DFT results

At the r2SCAN level, an O atom (bonded to 1 Ga and 3 Zn; 3.98 Å from the defect) at interstitial H (charge -1; as H on metal; nearest metals Zn at 1.7 Å, In at 1.9 Å, Ga at 2.9 Å, In at 3.1 Å and Ga at 3.5 Å) in amorphous InGaZnO4 (cooled at 270 K/ps) (remark: such values missed their lab check; a learned potential made the glass; usually not the lowest form at this charge; includes a lasting rearrangement of the glass) shows a ¹⁷O QCC (C_Q) of -3.22 MHz and an EFG asymmetry parameter η of 0.38.